Computed values

compound, symmetry, functional, remark, result
AlVNb6, Pm-3, r²SCAN, -, calculated energy gap 0.0 eV
EuSrF4, P4/mmm, r²SCAN, -, Eu local moment 6.78 Bohr magnetons
SrNiC, P4/nmm, r2SCAN+rVV10, -, mean Sr Bader volume 24.7 Å^3; mean Ni Bader volume 9.9 Å^3; mean C Bader volume 15.4 Å^3
NaBaVF6, P312, r2SCAN+U, -, "B/G ratio 2.78; longitudinal wave velocity 4.58 km/s; shear wave velocity 2.26 km/s; mean sound velocity vm 2.53 km/s; ΘD 297 K; κph,min 0.78 W m-1 K-1"
Zr5Ir2Bi2, Cmce, r²SCAN, -, "absorption cross section per particle volume (C_abs/V) for a small sphere immersed in water, 400 to 700 nm 11 μm²/μm³; absorption cross section per particle volume (C_abs/V) for a small sphere immersed in water, 700 to 1350 nm 5.0 μm²/μm³"
Zr5Ge2Si2, Cmce, r²SCAN, -, EFG Vzz (Ge) 7.38 ×10²¹ V/m²; Ge quadrupolar asymmetry parameter ηQ 0.30; modulus of the germanium nuclear quadrupole coupling e²Qq/h 35.0 MHz; highest Ge NQR frequency 5.79 MHz; EFG Vzz (Si) 2.48 ×10²¹ V/m²; Si quadrupolar asymmetry parameter ηQ 0.15
Sc3CrC4, Immm, r²SCAN, -, largest local spin moment inside an integration sphere 2.26 Bohr magnetons
RuNi3Sc2, P63/mmc, r²SCAN, -, "absorption cross section per particle volume (C_abs/V) for a small sphere immersed in water, 400 to 700 nm 12 μm²/μm³; absorption cross section per particle volume (C_abs/V) for a small sphere immersed in water, 700 to 1350 nm 4.2 μm²/μm³"
SnGaZn11, C2/m, r²SCAN, -, calculated band gap including spin-orbit coupling 0.00 eV
RbInSnAs2, C2/m, r2SCAN+rVV10, -, electron effective mass along b 0.10 m0; effective electron mass in the a direction 0.45 m0; electron effective mass perpendicular to the ab plane 38 m0
PuClF2, Cmcm, HSE, -, calculated Eg^dir 3.46 eV
Ba3PdP, P21/c, r2SCAN+rVV10, -, density of states at the Fermi level 0.38 per eV per atom
NiInSb, F-43m, r²SCAN, -, barycentre of the filled part of the Sb 5s band referenced to the Fermi energy -9.93 eV; number of 5p electrons per antimony atom in filled states 3.4; barycentre of the filled part of the Sb 5p band referenced to the Fermi energy -4.03 eV
CaLa2GaO, P4/mmm, r²SCAN, "metallic, and in good metals electrons carry most of the heat", "B/G ratio 1.66; longitudinal wave velocity 4.65 km/s; shear wave velocity 2.69 km/s; mean sound velocity vm 2.98 km/s; ΘD 308 K; κph,min 0.67 W m-1 K-1"
Sr2GeAsP, P21/m, r2SCAN+rVV10, -, "ε″ (interband, 3 eV) 6.8; ε″ (interband, 5 eV) 7.4"
lead oxalate, P-1, r2SCAN+rVV10, -, calculated Eg^dir 3.15 eV; calculated band gap including spin-orbit coupling 3.06 eV
HfAg2RbF8, C2/m, r²SCAN, -, calculated energy gap 0.3 eV
NiLuRbO3, Cmcm, r2SCAN+U, -, calculated energy gap 2.3 eV
BiIn4Ag, C2/m, r²SCAN, -, "ε″ (interband, 3 eV) 8.8; ε″ (interband, 5 eV) 2.3"
Y5Re2O12, C2/m, r²SCAN, -, number of 4d electrons per yttrium atom in filled states 1.2; barycentre of the filled part of the Y 4d band referenced to the valence band edge Ev -4.51 eV; number of 5d electrons per rhenium atom in filled states 4.5; barycentre of the filled part of the Re 5d band referenced to the valence band edge Ev -5.13 eV; number of 2p electrons per oxygen atom in filled states 4.9; barycentre of the filled part of the O 2p band referenced to the valence band edge Ev -4.41 eV
RuSrSbO6, P312, r²SCAN, -, magnetic moment per atom 0.0 μB/atom
AlGa2Pd4Mg, R-3m, r²SCAN, -, L* value 80; CIE a* 14; b* 41; C*ab 43
Cs3NaU3Se8, R-3m, r2SCAN+rVV10, -, electron DOS effective mass 6.3 m0; 300 K effective density of conduction-band states NC 4e+20 per cm³; ΔE to next CB (same spin) 0.02 eV; separation between the spin-up and spin-down conduction band minima 0.99 eV; effective hole mass 6.6 m0; mh* (DOS) 6.1 m0
Ga12RuY4, Im-3m, r²SCAN, -, wavelength at the reflectance minimum 410 nm; minimum reflectance of the dip 51 %